compound	space group	case	method	mean outward shift of the defect site's first shell of neighbours [Å]	largest shift of a host atom [Å]
HfTiSi4	Amm2	neutral Ti vacancy, 30-atom cell	DFT-PBEsol	-0.092	0.159
rhombohedral Al1 B2 In1 P4	R3m	V_{Al}⁰, cell size N_atoms = 32	DFT-r2SCAN	-0.220	0.293
rock-salt tin monoarsenide	Fm3̄m	Sn_{As}⁰, cell size N_atoms = 32	DFT-PBEsol	0.079	0.079
dhcp aluminium	P6₃/mmc	V_{Al}⁰ (site 2 of 2), cell size N_atoms = 48	DFT-PBEsol	-0.050	0.060
trigonal Hf1 N3 Ti1 Zr1	P3m1	V_{Hf}⁰, cell size N_atoms = 24	DFT-PBEsol	0.088	0.116
CdZn4Te5	Cm	neutral Zn vacancy (site 3 of 4), 30-atom cell	DFT-PBEsol	-0.166	0.215
wurtzite AlAs	P63mc	neutral Al vacancy, 72-atom cell	DFT-r2SCAN	-0.053	0.088
InGaAl2N4	P-42m	neutral In vacancy, 64-atom cell	DFT-r2SCAN	0.037	0.045
SiGe	R3m	neutral Ge vacancy (next to 1 Ge and 3 Si), under +0.5% of biaxial strain in the (0001) plane ({111} on the underlying cubic axes), 32-atom cell	DFT-PBEsol	-0.247	0.435
hexagonal Mo3 N4 W1	P6̄m2	V_{Mo}⁰ (site 1 of 2), cell size N_atoms = 32	DFT-PBEsol	0.024	0.168
polar orthorhombic zirconium(IV) oxide	-	V_{Zr}⁰, cell size N_atoms = 24	DFT-PBEsol	0.255	0.919
hexagonal N2 Nb1 Zr1	P6̄m2	V_{Nb}⁰, cell size N_atoms = 36	DFT-PBEsol	0.114	0.132